DFT results

| crystal | theory | hole barrier from the first layer into the second [eV] | computed first layer's gap [eV] |
|---|---|---|---|
| In0.875Ga0.125As/Al0.5Ga0.5As0.5Sb0.5 on In0.75Ga0.25As(001) | HSE06 + spin-orbit coupling | -0.127 | 0.354 |